First-principles data

Within rev-vdW-DF2, the reaction Al(CH3)3I* + Cu* → Al(CH3)2I* + Cu(CH3)* on Cu(111) (remark: this method puts whole depositions too far uphill; an adsorbate has partly split) is found to have a reaction energy E_rxn, non-interacting separate adsorbates of -0.50 eV.

Within r2SCAN+rVV10, CO adsorbed on Co(0001) precovered with 1 ML H in fcc hollows (associative (non-dissociative) adsorption at 1.19 nm⁻²) is found to have a net Bader charge of the adsorbate of -0.40 e, a Δφ upon adsorption of 0.38 eV and an unsigned net spin moment of the adsorbate by Hirshfeld population analysis of 0.09 Bohr magnetons.

Within HSE06, the O_i–S_Si center in c-silicon (most favourable atomic arrangement for each defect charge) is found to have a minimum principal component of the elastic dipole tensor, charge state +1, Fermi level at the valence band maximum (positive for expansion) of -0.3 eV, a P2 (principal elastic dipole components ordered P1 ≤ P2 ≤ P3, positive = expansive), q = +1, EF = E_VBM of 6.9 eV and a highest principal component of the elastic dipole tensor, P_max (charge state +1, Fermi level at the valence band maximum, positive for expansion of the host) of 17.5 eV.

Within PBEsol, W-site In impurity at the mixed dislocation (b = 1/2⟨111⟩, character angle 71°) in cubic W (tungsten) (Im-3m) (slip vector 1/2⟨111⟩ on (110), line sense along ⟨111⟩, one defect per 8.2 Å of dislocation length) (remark: the same calculation in r2SCAN missed its lab check) is found to have an Eb to the dislocation, positive if attractive of 1.16 eV.

Within r2SCAN molecular dynamics, the S primary knock-on atom (PKA) in MoS2 (molybdenum disulphide) (2H polytype (3 Mo neighbours), 150-atom box at 0 K on the r2SCAN+rVV10 lattice, knock-on velocity parallel to [-0.18 -0.82 1 0.12], 50° from head-on at a bonded neighbour, clearing the Mo atom 3.9 Å ahead by 0.8 Å) is found to have a maximum kinetic energy of any atom other than the PKA at a recoil energy of 6.91 eV of 1.2 eV, a maximum kinetic energy of any atom other than the PKA at a recoil energy of 9.95 eV of 1.1 eV, a maximum kinetic energy of any atom other than the PKA at a recoil energy of 11.9 eV of 1.1 eV, a maximum kinetic energy of any atom other than the PKA at a recoil energy of 14.3 eV of 2.3 eV, a maximum kinetic energy of any atom other than the PKA at a recoil energy of 17.2 eV of 2.0 eV and a maximum kinetic energy of any atom other than the PKA at a recoil energy of 20.6 eV of 2.7 eV.

the Si(OSiH3)3-H + H2SO5 reaction in water oxidizing the Si-H bond (cluster model of silicon's native oxide) (3 extra waters included explicitly, relative to the preassociated etchant at 1 M, multistep oxidation path) was studied in PBE0-D3(BJ)/SMD//B3LYP-D4 (remark: this method missed its lab check; the change with temperature is unreliable), where its lg(k/s⁻¹) per bond from Eyring theory at 80 °C and c(preassociated etchant) = 1 mol/L equals -4.8 and its lg(k/s⁻¹) per bond from Eyring theory at 130 °C and c(preassociated etchant) = 1 mol/L equals -4.0.

Within r2SCAN on HSE06 geometries, Ru on Ti's site in rutile TiO2 (P42/mnm) (charge 0, spin 1, about D2h symmetry, nucleus: O with 3 Ti at 1.91 to 1.99 Å, 5.39 Å from the atom with the most spin, mean of 4 alike) (remark: in a test radical the isotropic part was over 25% off the all-electron value) is found to have an isotropic hyperfine interaction with the oxygen-17 nucleus of -0.31 MHz and an A_dip(¹⁷O) (A∥ = A_iso + 2A_dip) of -0.29 MHz.

Within transition-state theory on RPBE//r2SCAN+rVV10, the reaction PH3(g) → PH2* + H* (dissociative adsorption; PH2 goes to the Al atom and H to the As atom) at two bonded surface atoms (bare Al and bare As) on unpassivated clean GaAs(110) surface (slab model with a 1.35 nm² lateral cell) (remark: r2SCAN+rVV10 missed its lab check on barriers) is found to have a decadic logarithm of the rate per available site in 1/s, from the gas phase over the barrier, at 1 Torr and 400 °C of -4.4, a decadic logarithm of the rate per available site in 1/s, from the gas phase over the barrier, at 1 Torr and 550 °C of -3.1, a decadic logarithm of the rate per available site in 1/s, from the gas phase over the barrier, at 1 Torr and 700 °C of -2.1, a log k (base 10, s⁻¹) referenced to the adsorbed state, T = 400 °C of 3.4, a log k (base 10, s⁻¹) referenced to the adsorbed state, T = 550 °C of 5.1 and a log k (base 10, s⁻¹) referenced to the adsorbed state, T = 700 °C of 6.3.